DFT results

crystal & system & theory & remark & harmonic vibrational wavenumber ν̃ [cm^-1] & harmonic frequency ω of the deuterated analog (D for H) [cm^-1] \\
\hline
bare Mo(110) & band of the up-and-down vibration of H bonded to three Mo (mixed with the in-plane vibration of H bonded to three Mo; the lower in wavenumber of 2 such; one mode per cell) at the reacting site before the step SiH2* → SiH* + H* (earlier: SiH4 dissociates at its bond to H, then the fragment gives H to the face), 1.1 nm² cell & r²SCAN+rVV10 & such values missed their lab check in r2SCAN+rVV10 & 1131 & 801 \\